First-principles data

cubic TaAlPb2O6 (Fm-3m) was studied in hybrid DFT (HSE06), where its computed lowest direct bandgap equals 3.76 eV.